First-principles data

Calculations on Mg₂Ag₃ [No. 139] with r²SCAN yield an elastic tensor component C11 of 82.7 GPa, an elastic tensor component C12 of 77.2 GPa, an elastic tensor component C13 of 67.9 GPa, an elastic tensor component C33 of 93.2 GPa, an elastic tensor component C44 of 49.9 GPa and an elastic tensor component C66 of 61.4 GPa.

Calculations on C₁₀H₁₀BaO₈S₂ [No. 15] with r2SCAN+rVV10 yield an electron effective mass of 3.70 m₀.

Calculations on La2Ni3RuGa4 [P-4m2] with r²SCAN yield a mean atoms-in-molecules (AIM) charge on La of 1.53 e, a mean atoms-in-molecules (AIM) charge on Ni of -0.63 e, a mean atoms-in-molecules (AIM) charge on Ru of -0.81 e and a mean atoms-in-molecules (AIM) charge on Ga of -0.09 e.

Calculations on YCo₃Ge₂ [No. 191] with r²SCAN yield an unscreened Drude plasma energy of 4.35 eV, a lowest of the three principal unscreened plasma energies of 2.45 eV, a lowest plasmon frequency of 17.75 eV, a plasmonic FOM (−Re ε/Im ε) at 633 nm of 0.04, a solar absorptivity of the opaque material of 44 % and a VLT (10 nm film) of 34 %.

With r²SCAN, we obtain for Ca₅LaMg₄ [No. 123] a La 5d electron count per atom (filled states) of 2.6, an occupied La 5d band centre relative to EF of -0.73 eV, a La 4f electron count per atom (filled states) of 0.1 and an occupied La 4f band centre relative to EF of -0.39 eV.

With r²SCAN, we obtain for Sr₃IrO₆ [No. 14] a B/G of 2.41, a compressional wave velocity of 5.36 km/s, a transverse wave speed cT of 2.77 km/s, a vm of 3.10 km/s, a θD of 377 K and a κ_min of 1.0 W/(m K).

With r2SCAN+rVV10, we obtain for Ra6TeS5 [C2/m] a volume of 37 Å³/atom.

With r2SCAN shifted to the HSE06 gap, we obtain for LiLa₂AsO₆ [No. 12] a static index of refraction (electronic only) of 2.04, an electronic part of the relative permittivity (εel) of 4.15, a RI at 589 nm of 2.07, a long-wavelength birefringence of 0.029, a birefringence Δn at 589 nm of 0.031 and an Abbe number (νd) of 44.

With r²SCAN, we obtain for Mg₂NbRh₄In [No. 123] (remark: metallic, and in good metals electrons carry most of the heat) an electronic contribution to the thermal conductivity at room temperature (Wiedemann–Franz law) of 64 W/(m K), a B/G of 2.32, a compressional wave velocity of 5.46 km/s, a transverse wave speed cT of 2.86 km/s, a vm of 3.19 km/s, a θD of 382 K and a κ_min of 1.0 W/(m K).

Calculations on TiNb₄S₈ [No. 194] with HSE yield a calculated E_gap of 0.0 eV.

With r²SCAN, we obtain for Y2Pt4Ga3Sn [P-4m2] a N_4d(EF) of Y in states/(eV·Y atom) of 0.59, a N_5d(EF) of Pt in states/(eV·Pt atom) of 0.17, a N_4s(EF) of Ga in states/(eV·Ga atom) of 0.031, a N_4p(EF) of Ga in states/(eV·Ga atom) of 0.29, a N_5s(EF) of Sn in states/(eV·Sn atom) of 0.021 and a N_5p(EF) of Sn in states/(eV·Sn atom) of 0.30.

With r²SCAN, we obtain for CuAu₆Ge [No. 139] a ρ × λ (worst axis) of 15.8 ×10⁻¹⁶ Ω m².